At the r²SCAN level, Mg on Ga's site next to interstitial H in zinc-blende GaP (F-43m) (charge 0, Cs symmetry, atom: the defect's H, with 1 P and 1 Mg as neighbours) (remark: the cell may be too small) shows a bond angle P-H-Mg of 151 degrees.